Calculated properties

Q: What does PET-MAD-S 1.6 (machine-learned potential) give for Pt3Cu2 (space group No. 166)?
A: The B_0 is 214 GPa.